{"formula": "Cs2Au2HfSe3S", "sg": "P1", "case": "on the lattice of Cs2Ag2HfSe3S", "xc": "r2SCAN", "calculated direct band gap [eV]": 1.697}
{"formula": "beta-TeO3", "case": "uniaxial [0001] strain of -0.8%", "xc": "evGW@r2SCAN", "calculated direct band gap [eV]": 4.123}
{"formula": "BaCu2S2", "sg": "P-3m1", "xc": "PBEsol+D3", "calculated direct band gap [eV]": 0.800, "measured": "BaCu2S2 (α, Pnma): band gap = 2.3 eV"}
{"formula": "monoclinic PtSBr2", "sg": "P2_1/m, no. 11", "xc": "HSE06", "calculated direct band gap [eV]": 2.212}